Calculated properties

Calculations on triclinic Li16Ni4CrO4(PO4)7 [P1] with r2SCAN+U yield a compression modulus of 53 GPa.

Calculations on orthorhombic ordered CdTe0.25Se0.75 [Pmm2] with r2SCAN+rVV10 yield a compression modulus of 51 GPa.

With PBEsol, we obtain for rhombohedral Na3C2As [R-3m] a compression modulus of 41 GPa.

With r2SCAN+rVV10, we obtain for Sr4ThO4N [I4/mmm] a compression modulus of 112 GPa.

With r2SCAN, we obtain for Rb2TiO3 [Cmcm] a compression modulus of 57 GPa.

Calculations on rhombohedral ScHf2Ti6N9 [R-3m] with r2SCAN yield a compression modulus of 280 GPa.

With r2SCAN+rVV10, we obtain for rhombohedral ScGeTe3 [R-3] a compression modulus of 26 GPa.

Calculations on tetragonal Mo3Si4 [I4/mmm] with r2SCAN yield a compression modulus of 228 GPa.

With r2SCAN, we obtain for monoclinic GdMg11FeSi11O36 [Pm] a compression modulus of 209 GPa.

Calculations on cubic Bi3Co3O11 [Pn-3] with r2SCAN yield a compression modulus of 178 GPa.

With r2SCAN, we obtain for rhombohedral Ca2Mg2As2Se [R-3m] a compression modulus of 54 GPa.

With r2SCAN, we obtain for Mg5Ag9 [P4/mmm] a compression modulus of 79 GPa.